SnTi (P63/mmc, #194) by rSCAN -> V/N 26.9 Å³/atom